Computed values

PET-OMAD-S (machine-learned potential) run on orthorhombic Ga₆P₂AsSb₃ in Pmm2, #25 finished: lowest ω_opt(Γ) (< 0 if imaginary) = 41.84 1/cm
PET-MAD-S 1.6 (machine-learned potential) run on trigonal Sn₃C₃Si₂ in P3m1, #156 finished: lowest ω_opt(Γ) (< 0 if imaginary) = 61.75 1/cm
PBEsol run on tetragonal CdTl₂GeTe₄ in I-42m, #121, uniaxial strain ∥ [001]: -1% finished: lowest ω_opt(Γ) (< 0 if imaginary) = -45.35 1/cm
PET-OMat-S (machine-learned potential) run on hexagonal Fe₉Re in P-6m2, #187 finished: lowest ω_opt(Γ) (< 0 if imaginary) = 42.51 1/cm
SevenNet-l3i5 (machine-learned potential) run on cubic TiSr₂GeO₆ in Fm-3m, #225 finished: lowest ω_opt(Γ) (< 0 if imaginary) = 56.49 1/cm
WC run on rhombohedral ordered Mg₀.₅Zn₀.₅O in R3m, #160 finished: lowest ω_opt(Γ) (< 0 if imaginary) = 112.8 1/cm
r2SCAN+D3(BJ) run on cubic strontium titanium trioxide in Pm-3m, #221, biaxial ε∥ = +1.5%, (001) plane finished: lowest ω_opt(Γ) (< 0 if imaginary) = -165.8 1/cm, ⟨ε∞⟩ = 5.656 [measured: unstrained SrTiO3 (perovskite, Pm-3m): electronic permittivity 5.2]
PW91 run on boron nitride, two-dimensional crystal, strained +0.8% along both in-plane axes finished: lowest ω_opt(Γ) (< 0 if imaginary) = 811.1 1/cm
vdW-DF-C09 run on InSe in I4/mcm finished: lowest ω_opt(Γ) (< 0 if imaginary) = -32.92 1/cm
PET-MAD-S 1.6 (machine-learned potential) run on hexagonal PbZn in P-6m2, #187 finished: lowest ω_opt(Γ) (< 0 if imaginary) = 72.31 1/cm
PET-OMAD-S+D3(BJ) (machine-learned potential) run on monoclinic InB₄N₃As₂ in Cm, #8 finished: lowest ω_opt(Γ) (< 0 if imaginary) = -110.5 1/cm
PBE run on delafossite CuInO2 in R-3m, +2.25% biaxial strain in the (0001) plane, other dimensions held finished: lowest ω_opt(Γ) (< 0 if imaginary) = 120.2 1/cm
MACE-MPA-0 (machine-learned potential) run on rhombohedral SnHgCO in R3m, #160 finished: lowest ω_opt(Γ) (< 0 if imaginary) = 38.70 1/cm
PBEsol run on tetragonal AlTa in P4/mmm, #123 finished: lowest ω_opt(Γ) (< 0 if imaginary) = 218.5 1/cm
PBEsol run on Cs2PdI6 in I4/mmm, +1% biaxial strain in the (001) plane, other dimensions held finished: lowest ω_opt(Γ) (< 0 if imaginary) = 13.55 1/cm
PET-OMat-S (machine-learned potential) run on monoclinic ordered Tl₂Ga₀.₅Al₀.₅Sb₃ in Pm, #6 finished: lowest ω_opt(Γ) (< 0 if imaginary) = 13.64 1/cm
PBE run on cubic dicobalt phosphide in Fm-3m, #225, at the lattice parameters of Rh₂P finished: lowest ω_opt(Γ) (< 0 if imaginary) = 184.5 1/cm
r2SCAN run on monoclinic AlGaInN₃ in Cm, #8 finished: lowest ω_opt(Γ) (< 0 if imaginary) = 139.8 1/cm
SevenNet-l3i5+D3(BJ) (machine-learned potential) run on rhombohedral Mg₂SiCO₆ in R32, #155 finished: lowest ω_opt(Γ) (< 0 if imaginary) = 171.6 1/cm
PBE+D3(BJ) run on orthorhombic PTaF₈ in Cmmm, #65 finished: lowest ω_opt(Γ) (< 0 if imaginary) = -240.9 1/cm
LDA run on trigonal ordered Cd₀.₂₅Hg₀.₂₅Zn₀.₅S in P3m1, #156 finished: lowest ω_opt(Γ) (< 0 if imaginary) = 29.79 1/cm
LDA run on monoclinic Pb₃Sb in Pm, #6 finished: lowest ω_opt(Γ) (< 0 if imaginary) = 12.53 1/cm
PET-MAD-S 1.6 (machine-learned potential) run on monoclinic ordered CGe₀.₅Si₂.₅ in Cm, #8 finished: lowest ω_opt(Γ) (< 0 if imaginary) = 164.7 1/cm
PBE+D3(BJ) run on monoclinic antimony(III) bromide in C2/m, #12, -2.4% strain along [100], no Poisson relaxation finished: lowest ω_opt(Γ) (< 0 if imaginary) = 26.72 1/cm
CHGNet 0.3.0+D3(BJ) (machine-learned potential) run on inverse perovskite SnCa₃O, +2.25% strain along [001], no Poisson relaxation finished: lowest ω_opt(Γ) (< 0 if imaginary) = -167.8 1/cm
PBE run on MnCoAlSi in F-43m finished: lowest ω_opt(Γ) (< 0 if imaginary) = 237.4 1/cm
PBEsol run on SnPb2Si3Ge6 in P31m, -0.8% biaxial strain in the (0001) plane finished: lowest ω_opt(Γ) (< 0 if imaginary) = 36.90 1/cm
PET-OMAD-S (machine-learned potential) run on trigonal HfSiC₂ in P3m1, #156 finished: lowest ω_opt(Γ) (< 0 if imaginary) = 12.36 1/cm
PET-OMAD-S (machine-learned potential) run on orthorhombic ZrCaGe₂Si₂ in Imm2, #44 finished: lowest ω_opt(Γ) (< 0 if imaginary) = 47.62 1/cm
SevenNet-0 (machine-learned potential) run on tetragonal Ru₂SrAs₂ in I4/mmm, #139, -3% strain along [100], no Poisson relaxation finished: lowest ω_opt(Γ) (< 0 if imaginary) = 55.70 1/cm
PET-OMAD-S (machine-learned potential) run on wurtzite MgO in P63mc finished: lowest ω_opt(Γ) (< 0 if imaginary) = 185.4 1/cm
PBE run on tetragonal ReAuO₄ in I4₁/a, #88 finished: lowest ω_opt(Γ) (< 0 if imaginary) = -46.39 1/cm